DFT results

cubic boron nitride, pair made of a vacancy on the B sublattice and substitutional S on the N site, charge +1, spin 1/2, about Cs symmetry, nucleus: B with 4 N at 1.54 to 1.56 Å, 1.54 Å from the atom with the most spin, mean of 2 alike by PBEsol on HSE06 geometries (remark: may be spin-contaminated) → ¹¹B Fermi contact term A_iso -10.7 MHz, ¹¹B anisotropic hyperfine constant b (A∥ = a + 2b) 1.98 MHz, ¹¹B quadrupolar coupling constant CQ -0.22 MHz, integrated spin magnetization in the atom's Voronoi volume 0.001 electrons